{"formula": "MgHfTeO6", "sg": "P-31c", "xc": "HSE06", "calculated band gap [eV]": 4.7}
{"formula": "cobalt phosphosulfide (CoPS)", "sg": "Pca21", "xc": "r2SCAN", "elastic constant (C11) [GPa]": 394, "elastic constant (C12) [GPa]": 40.5, "elastic constant (C13) [GPa]": 43.0, "elastic constant (C22) [GPa]": 390, "elastic constant (C23) [GPa]": 39.0, "elastic constant (C33) [GPa]": 398}
{"formula": "La3Ni7Ru2", "sg": "R-3m", "xc": "r2SCAN", "unscreened plasma energy of free electrons [eV]": 1.94, "least unscreened plasma energy over polarisations [eV]": 1.77, "lowest plasmon [eV]": 11.92, "plasmonic quality −ε1/ε2 at 633 nm": 0.10, "sunlight absorbed by an opaque piece [%]": 37, "daylight through a 10 nm film [%]": 16}
{"formula": "hörnesite (Mg3(AsO4)2·8H2O)", "xc": "HSE06", "calculated band gap [eV]": 6.3}